Computed values

## amorphous InGaZnO₄ with a low mass density of 5.24 g cm⁻³, In atom (bonded to 4 O; to 5 O without the defect; 3.97 Å from the defect) at interstitial H (charge -1; as H on metal; nearest metals In at 1.7 Å, Ga at 2.7 Å, Zn at 3.0 Å, Zn at 3.3 Å and Ga at 3.5 Å)
r2SCAN results
remark: such values missed their lab check, which had only other elements; a learned potential made the glass; usually not the lowest form at this charge
C_Q(¹¹⁵In): -159 MHz
EFG tensor asymmetry: 0.70

## a-SiO₂ surface covered with fluorine at 4.1 atoms/nm², MoCl5 adsorbed, 1.45 nm² cell
r²SCAN+rVV10 results
remark: one patch of a glass that a learned potential made; the slab has a lower form
d(Cl_ads–Si_surf), shortest: 3.63 Å
net QTAIM (Bader) charge of the adsorbed species: 0.04 e